According to HSE06 on r²SCAN geometries, an O atom (bonded to 2 In and 2 Zn at 2.05 to 2.23 Å) in low-density amorphous InGaZnO₄ (5.24 g/cm³) (undefected host, quenched structure no. 7) (remark: such values missed their lab check; a learned potential made the glass) has a ¹⁷O QCC (C_Q) of 6.37 MHz.